With PBE0-D3(BJ)//ωB97X-D3(BJ), we obtain for the gas-phase dissociative electron attachment e⁻ + MgCl(NEt2) → MgCl + NEt2⁻ (remark: not checked against measurements) a thermochemical reaction threshold ΔE(0 K) of 2.24 eV. With PBEsol, we obtain for Ruddlesden-Popper Sr2ZrO4 ((001) film at 0% biaxial strain, space group P42/ncm, the ideal Ruddlesden-Popper cell's axes a ≤ b) (remark: the same calculation in r2SCAN+rVV10 missed its lab check; r2SCAN+rVV10 missed a lab check of how strain shifts anatase's soft mode) a frequency of the a-polarised soft phonon of 136 cm⁻¹, a soft phonon frequency for polarization along b of 136 cm⁻¹, a frequency of the soft mode polarized along c of 168 cm⁻¹, a soft-mode fraction of the ionic dielectric constant along a of 0.24, a soft-mode fraction of the ionic dielectric constant along b of 0.24 and a soft-mode share of the c-axis lattice permittivity of 0.33.